Computed values

| Crystal | System | Theory | Remark | Base-10 logarithm of the reverse rate coefficient in s⁻¹ at 250 °C | lg of the reactive collision probability at the surface at 250 °C |
|---|---|---|---|---|---|
| clean (110) surface of tungsten | reaction [C4H9O3P]H* + HfCp2Me2 → [C4H9O3P]Hf(C5H5)2Me* + CH4 (HfCp2Me2 = bis(cyclopentadienyl)dimethylhafnium) at a full inhibitor layer of butylphosphonic acid (bound by BuPO3H2 → PC4H10O3* + ½ H2; 5.4 per nm²), less one molecule per cell,, 1.48 nm² cell, gas at 10 Pa | transition-state theory on optB88-vdW//r2SCAN+rVV10 | not checked against measurements; the reference layer relaxed to a lower form; with estimated vibrations | 9.5 | -17.9 |
| a-SiO2 slab with 4.1 surface OH per nm² | reaction O-H* + Hf(OiPr)4 → O-Hf(OiPr)3* + iPrOH (Hf(OiPr)4 = tetraisopropoxohafnium) at a full inhibitor layer of bis(dimethylamino)dimethylsilane (bound by SiMe2(NMe2)2 + H* → SiC4H12N* + C2H7N; 2.1 per nm²), less one molecule per cell,, 1.45 nm² cell, gas at 10 Pa | transition-state theory on ωB97M-V//r2SCAN+rVV10 | not checked against measurements; an unconfirmed saddle; one patch of a glass that a learned potential made; the reference layer relaxed to a lower form; the slab has a lower form; with estimated vibrations | 4.9 | 0.0 |